DFT results

crystal  space group  theory  hydrogenic donor ionization energy ED [meV]  donor Bohr radius [Å]  total (electronic + ionic) dielectric constant ε0 for screening of a point charge
Sc4Sn3O12  P-1  r²SCAN  29.92  13.2  18.0
ScSb2O4Cl  P4/mmm  r²SCAN  4.42  49.7  33.0
NaBaAl4O6N  Pna21  GGA-PBEsol  66.41  10.5  10.7
RbNaMg2H6  Fm-3m  r²SCAN  14.33  21.4  23.7
Sr2LuSbO6  C2/m  r²SCAN  24.18  16.4  18.0
Hg3PCl3  P-3m1  r²SCAN  16.25  23.7  19.4
InGe2SbO8  C2/c  r²SCAN  21.01  25.5  13.4
K2Zn2Be2Si3O11  Imma  r²SCAN  223.28  5.0  7.0
ZrSnO4  P2/c  r²SCAN  58.12  6.7  18.1
CaTaSbO6  P312  r²SCAN  84.66  6.6  13.2
GaAlO3  Pna21  r²SCAN  44.55  13.6  11.8
HfSnO4  Pnc2  r²SCAN  33.73  13.5  15.6
Li2LaIrH8  P-3  r²SCAN  40.38  9.9  18.1
Ra2SrTeO6  Fm-3m  r²SCAN  26.25  15.8  17.4
ScGaO3  P63cm  r²SCAN  36.12  13.3  14.8
LiCaH3  R-3c  r²SCAN  60.08  6.8  17.5
Ba2AlSbO6  Fm-3m  r²SCAN  17.32  25.0  16.5
NaLuO2  P63/mmc  r²SCAN  43.96  12.2  13.3
KSbO3  R-3  r²SCAN  181.31  6.0  7.0
BaZn2O3  Immm  r²SCAN  11.29  28.0  22.7
Li15Mg2Ga15O32  R-3m  r²SCAN  34.00  13.7  15.2
Li6SnGe2O9  Cmc21  r²SCAN  222.02  5.0  6.8
KInO2  R-3m  r²SCAN  63.84  11.8  9.6
Na2ZrS3  C2/m  r²SCAN  54.64  8.1  16.5